nitrogen substituting for oxygen near the interface of amorphous HfO₂ on amorphous InGa₃Zn₂O₈, z = 2.3 Å into amorphous InGa₃Zn₂O₈, with z = 0 at interface 1 | TASK (remark: one site in one model; a metastable level in HSE06; includes a wider rearrangement of the stack; the same calculation in HSE06 missed its lab check) | (+3/+2) charge transition level above the a-InGa₃Zn₂O₈ VBM: 1.44 eV | (+2/+1) charge transition level above the a-InGa₃Zn₂O₈ VBM: 1.27 eV
O vacancy with added N near the amorphous Al₂O₃/amorphous InGa₃Zn₂O₈ interface, z = 1.1 Å into amorphous InGa₃Zn₂O₈, with z = 0 at interface 1 | TASK (remark: one site in one model; the glass itself may hold the carrier; includes a wider rearrangement of the stack; an unsure charge correction; its depth differs with its charge; the same calculation in HSE06 missed its lab check) | (+4/+3) charge transition level above the a-InGa₃Zn₂O₈ VBM: 0.70 eV